Computed values

At the r²SCAN+rVV10 level, the reaction In-O-H* + SiMe3(NMe2) → In-O-SiMe3* + HNMe2 (next cycle's ligand exchange; following O-H* + InMe3 → O-InMe2* + CH4 and then O-InMe2* + H2O → O-InMe(OH)* + CH4 and then O-InMe(OH)* + H2O → O-In(OH)2* + CH4; the grafted In is bonded to one O and one OH of the surface) on α-cristobalite SiO2(101) with 4.9 single silanols per nm² (1.63 nm² cell) (remark: the starting surface has a lower form) shows a zero-point correction to the adsorption energy before reaction of -0.01 eV and a zero-point correction to the reaction energy (from the separated reactants to the separated products) of 0.06 eV. At the optB88-vdW//rev-vdW-DF2 level, the reaction Al(CH3)2Cl* → Al(CH3)2* + Cl* on Al-terminated θ-CuAl2(001) precovered with 3.8 (Cp) per nm² (1.83 nm² cell) (remark: the same calculation in rev-vdW-DF2 missed its lab check on clean surfaces' barriers; the surface itself rearranges; an adsorbed state may be short-lived; the barrier may be far too high, as the path may not begin at the reactant's lowest pose; the layer rearranges into a higher form than its reference, and a lower one may exist; the search may have missed a lower arrangement of the layer; only an estimate, as no saddle converged) shows an activation barrier from the adsorbed reactant of 1.22 eV. According to PBEsol on HSE06 geometries, the Ca-As pair (Ca_{Ga}–As_{N}) in wurtzite gallium nitride in P6_3mc, no. 186 (charge +2, spin 1/2, about C1 symmetry, nucleus: Ca with 6 N at 2.17 to 2.65 Å and 2 Ga at 2.55 to 2.66 Å, part of the defect, 2.76 Å from the atom with the most spin) has a quadrupole coupling eQVzz/h of ⁴³Ca of 3.17 MHz and a net spin on the atom (in its Voronoi cell) of 0.024 electrons. At the harmonic transition-state theory on optB88-vdW//rev-vdW-DF2 level, the decomposition of NH3* to NH2* + H* over Ir(111) in the presence of coadsorbed cyclopentadienyl (Cp) at 1.9 nm⁻² (periodic surface cell of 1.61 square nanometres) (remark: the same calculation in rev-vdW-DF2 missed its lab check on clean surfaces' barriers; the layer has a lower arrangement that the search missed) shows a log10 of the forward rate constant in s⁻¹ (200 °C) of 2.2, a log10 of the forward rate constant in s⁻¹ (300 °C) of 4.0 and a log10 of the forward rate constant in s⁻¹ (400 °C) of 5.3. According to DD-r²SCAN, the Y-Ge pair (Y_{Al}–Ge_{Al}) in alpha-alumina (most stable geometry for each charge state) (remark: its two charges lie on unlike sites or axes; not checked against measurements) has a transition level above valence band (+1/-1) of 7.09 eV, a pressure coefficient of the transition level's height above the valence band (+1/-1) of 33 meV/GPa and a pressure coefficient of the transition level's depth below the conduction band (+1/-1) of 18 meV/GPa. At the r²SCAN on HSE06 geometries level, the Ti-F pair (Ti_{Hf}–F_{O}) in HfZrO4 (HZO) in Pc, no. 7 (polar orthorhombic phase, Hf and Zr in alternate (001) planes, charge 0, spin 1/2, on the O site with 2 Hf and 1 Zr at a mean 2.11 Å, about C1 symmetry, nucleus: F with 1 Ti at 2.15 Å, 1 Hf at 2.27 Å and 1 Zr at 2.29 Å, part of the defect, 2.15 Å from the atom with the most spin) (remark: in a test radical the isotropic part was over 25% off the all-electron value) shows an isotropic ¹⁹F hyperfine coupling a of 9.66 MHz and an axial ¹⁹F hyperfine coupling b (A∥ = a + 2b) of 10.2 MHz. At the rev-vdW-DF2 level, the reaction cyclo[C(CHCH2)CHCHCHCH]* → cyclo[C(CCH2)CHCHCHCH]* + H* on Ni-terminated δ-Ni2Si(100) (axes b < a < c) precovered with 15.3 Si per nm² (1.05 nm² cell) (remark: this method missed its lab check on clean surfaces' barriers; the barrier may be too high, as the path starts above the reactants' lowest state) shows an activation barrier from the adsorbed reactant of 1.73 eV and an energy of the transition state less that on the clean surface, both relative to the gas of 1.69 eV. According to transition-state theory with Eckart tunneling on PW6B95-D3(BJ)//ωB97X-D3(BJ), the vapor-phase ligand metathesis of RhCl3 with SiH2I2 giving RhCl2I and SiH2ClI (remark: not checked against measurements; a ground state's spin is unsure; needs a change of spin, so may be far slower; overstated, as the saddle lies below the reactants) has a log10 of the rate constant in cm³ molecule⁻¹ s⁻¹ (100 °C, singlet path, high-pressure limit) of -9.7, a log10 of the rate constant in cm³ molecule⁻¹ s⁻¹ (200 °C, singlet path, high-pressure limit) of -9.7, a log10 of the rate constant in cm³ molecule⁻¹ s⁻¹ (300 °C, singlet path, high-pressure limit) of -10.0 and a log10 of the rate constant in cm³ molecule⁻¹ s⁻¹ (400 °C, singlet path, high-pressure limit) of -10.7. According to ωB97M-V//ωB97X-D3(BJ), the gas-phase dissociation Ta(NtBu)(NMe2)⁺ → Ta(NtBu) + NMe2⁺ (rearranged) (remark: not checked against measurements) has a dissociation energy at 0 K of 3.30 eV. According to LAK on r²SCAN geometries, a Zn atom (bonded to 3 O; to 4 O without the defect; 1.60 Å from the defect) at an O vacancy with one H 3.1 Å away (charge -1; as H on metal; the missing O was bonded to 1 In, 2 Ga and 1 Zn; the metals nearest to the vacant site are Zn at 1.6 Å, In at 2.0 Å, Ga at 2.3 Å, In at 3.2 Å and Ga at 3.4 Å) in low-density amorphous structure of InGaZnO4 at 5.24 grams per cubic centimetre (remark: such values missed their lab check; a learned potential made the glass; it may ionize in a larger cell; metals trap two of the electrons, and in HSE06 such forms are almost never as stable as charge +1) has a quadrupole coupling C_Q of ⁶⁷Zn of 18.0 MHz. According to r2SCAN meta-GGA, antipolar o-Hf0.5Zr0.5O2 (Pbca) with 6.25% Mg cation substitution compensated by 3.12% vacancies on the O sublattice (lattice-matched to the polar phase's (001) plane under 0% biaxial strain, own minimum-energy orientation, cation disorder from a single Hf15Zr15Mg2O62 SQS) (remark: not checked against measurements) has an energy relative to the polar Pca21 film of -7.5 meV per formula unit. At the RPBE on rescaled r²SCAN geometries level, migration of the N interstitial in Ti2AlC in P6_3/mmc, no. 194 (remark: not checked against measurements; reaching this path from the most stable site may cost more) shows a migration barrier for diffusion within the (001) plane (without zero-point energy) of 1.23 eV and a migration barrier for diffusion within the (001) plane (with zero-point energy from r2SCAN) of 1.20 eV.